Calculated properties

TiV3Rh4 (I4/mmm) | PBEsol | ΔHf: -0.44 eV per atom
Co2SiGe3 (Pn-3m) | r2SCAN | ΔHf: -0.10 eV per atom
Sr3Mg2Zn7 (C2/m) | PBEsol | ΔHf: -0.16 eV per atom
Cu2SnCl6 (R-3), 2D sheet, 1 monolayer | vdW-DF-cx | ΔHf: -0.80 eV per atom
ScAgSe2 (P212121) | MACE-MPA-0+D3(BJ) (machine-learned potential) | ΔHf: -1.12 eV per atom
K2PdS2 (Cmc21) | PBEsol | ΔHf: -0.94 eV per atom
Au3TaS4 (P-43m) | PBEsol | ΔHf: -0.36 eV per atom
Ti2Pt2GeSi (R3m) | PBEsol | ΔHf: -0.94 eV per atom
Zr2CoGe (Pmc21) | PET-OMat-S (machine-learned potential) | ΔHf: -0.62 eV per atom
Na2ScSbSe4 (P2/m) | WC | ΔHf: -1.12 eV per atom
Hf3ZrTi2Ni2 (I4mm) | PET-OMat-S (machine-learned potential) | ΔHf: -0.20 eV per atom
YInSe3 (P21/m) | HSE06 | ΔHf: -1.39 eV per atom
Y2FeAl5Ga (I4mm) | MACE-MPA-0 (machine-learned potential) | ΔHf: -0.47 eV per atom
In2BiO5 (C2/c) | HSE06 (remark: doubtful: it includes the strain energy of another functional's geometry) | ΔHf: -1.24 eV per atom
Pt3Sn4 (C2/m) | r2SCAN+SOC | ΔHf: -0.44 eV per atom
HP2-SiS2 (P21/c) | HSE06 | ΔHf: -0.72 eV per atom [measured: SiS2 (Ibam): formation enthalpy -250.6 kJ/mol (298 K)]
LiLuTe2 (R-3m) | PET-OMat-S+D3(BJ) (machine-learned potential) | ΔHf: -1.28 eV per atom
Zr6RuTeSe (P-6) | rSCAN (remark: doubtful: it includes the strain energy of another functional's geometry) | ΔHf: -0.75 eV per atom
Cd3Hg2STe4 (R3m) | PET-OMat-S (machine-learned potential) | ΔHf: -0.34 eV per atom
AuAg2S2 (I4/mmm) | r2SCAN+SOC (remark: doubtful: it includes the strain energy of another functional's geometry) | ΔHf: -0.11 eV per atom
Ca3IrO6 (R-3) | MACE-MPA-0 (machine-learned potential) | ΔHf: -2.29 eV per atom
BaSrNiO4 (Cmcm) | r2SCAN (remark: doubtful: it includes the strain energy of another functional's geometry) | ΔHf: -2.15 eV per atom
NiPt3O8 (P-3m1) | BEEF-vdW (remark: doubtful: it relaxed to a cell whose proportions differ from the given one's by over 8%) | ΔHf: -0.51 eV per atom
Cs2PdTe2 (Pbam) | PBEsol | ΔHf: -0.83 eV per atom